Computed values

sodium silicide (No. 15) (start: r²SCAN) was studied in G0W0@r2SCAN, where its smallest direct quasiparticle gap from G0W0 on top of r2SCAN equals 2.13 eV and its energy difference between the lowest direct and fundamental quasiparticle gaps (G₀W₀, r²SCAN starting point) equals 0.08 eV.